DFT results

PET-OMat-S (machine-learned potential) gives V2CuGa (P4/mmm) a minimum optical phonon frequency ω_min at the Γ point (imaginary modes negative) of 172.3 cm-1.

PET-MAD-S 1.6 (machine-learned potential) gives Ag2Cu2TiTe4 (I-42m) (-1.5% biaxial strain in the (001) plane) a minimum optical phonon frequency ω_min at the Γ point (imaginary modes negative) of 41.78 cm-1.